First-principles data

| crystal | symmetry | functional | density of states within about 0.2 eV of the Fermi level [states/eV per atom] | spin polarisation near the Fermi level [%] | shear modulus (Hill average) [GPa] | Young's modulus (Hill average) [GPa] | elastic constant C11 [GPa] | elastic constant C12 [GPa] |
|---|---|---|---|---|---|---|---|---|
| HfMn$_{2}$Sb$_{2}$ | I4/mmm | DFT-r2SCAN | 0.533 | -13.53 | 25.54 | 69.64 | 113.5 | 98.34 |